DFT results

- monoclinic Ga2 Se2 Te3 [C2/m, monoclinic]: DFT (LDA) (remark: doubtful: the cell and its end members may not have kept one structure) enthalpy of mixing ΔH$_{mix}$ from the C2/m end members Ga$_2$Se$_5$ and Ga$_2$Te$_5$ 6.371 meV/atom
- AlB5N6 [P-62m]: r2SCAN+rVV10 (remark: doubtful: the cell and its end members may not have kept one structure) enthalpy of mixing ΔH$_{mix}$ from the P-6m2 end members BN and AlN 163.1 meV/atom
- hexagonal Au2 Nb1 [P6/mmm, hexagonal], $\mathrm{Zr_{Nb}}$ center, substitution level 1/9: DFT-HSE06 electronic density of states near the Fermi level (within about 0.4 eV) 0.264 states/eV per atom
- monoclinic Hf1 Pt4 S2 Se8 [Cm, monoclinic], 2D form, thickness of 2 layers: r2SCAN+D3(BJ) average nearest-neighbour interatomic distance 2.481 Å, z$_{max}$ − z$_{min}$ of the atomic positions 9.209 Å, avg. interlayer spacing 5.752 Å
- tetragonal Co3 Sc2 Zr1 [P4/mmm, tetragonal]: DFT-PBEsol polycrystalline transverse sound velocity 3.011 km s⁻¹, Θ$_D$ (elastic) 406.6 K
- tetragonal Al1 Au2 Ba1 Ga1 [P4/nmm, tetragonal]: r2SCAN+SOC calculated band-gap energy 0.00 eV
- W4S4Te3Se [Cm]: r2SCAN+D3(BJ) cell volume per atom 20.9 Å³ per atom
- cubic Cl6 Nb1 Rb2 [Fm-3m, cubic], (111) facet, t$_{film}$ = 5.7 Å: WC electronic density of states near the Fermi level (within about 0.2 eV) 1.283 states/eV per atom